Calculated properties

According to ωB97M-V/SMD//B3LYP-D4 with no outer waters, Y(C₂H₆O₇P₂)(H₂O)₇⁺ (aq) (capped square antiprismatic, singlet, ligand bound by 2 phosphoryl O, protonated at alcohol O and phosphoryl O ×2; ligand, in any protonation state: 1-hydroxyethane-1,1-diphosphonate) has an intrinsic atomic orbital partial charge on yttrium of 1.39 e, a net IAO charge of the 1-hydroxyethane-1,1-diphosphonate ligand of -1.31 e, a mean IAO partial charge on the H₂O ligands of 0.13 e and a q_IAO(most positive H) of 0.437 e.
According to r2SCAN+rVV10 on rescaled rev-vdW-DF2 geometries, antisite titanium on the silicon sublattice of TiSi at 5.0 Å depth from the Si/Ti-terminated (210) surface (a > c > b) (remark: the same calculation in rev-vdW-DF2 missed its lab check on pure metals) has a ΔE_sub (Ti from Ti(s), Si to Si(s)) of 2.86 eV.
At the PBEsol on r2SCAN geometries level, vacancy-assisted Cr migration in zirconium carbide (ZrC) in Fm3̄m (at a Zr lattice site with a paired Zr vacancy, rich limits bounded by the pure elements or by spontaneously forming vacancies, no competing compounds included) (remark: the same calculation in r2SCAN missed its lab check; a lower path may be missing; diffusion in real samples may be far faster) shows a Q with thermal equilibrium vacancies (Zr-rich limit) of 11.02 eV and a Q with thermal equilibrium vacancies (C-rich limit) of 10.05 eV.
According to rev-vdW-DF2, dissociation of adsorbed Si₂Cl₆ into SiCl₂SiCl₃* and Cl* on Si-terminated CoSi₂(111) bearing 3.4 acetylacetonate per nm² (1.49 nm² cell, acac: acetylacetonate) (remark: the layer has a lower arrangement that the search missed; counts from the reactant's rearranged layer; the top may be too high, as its layer is in a higher form than the reactant's; the barrier may be too low, as DFT didn't follow the whole path) has a breaking Si-Cl bond distance at the TS of 2.43 Å, a magnitude of the imaginary vibrational wavenumber at the saddle point, slab kept rigid of 154 1/cm, a q_Bader(ads) at the TS of -0.77 e and a zero-point energy correction to the forward activation energy of -0.05 eV.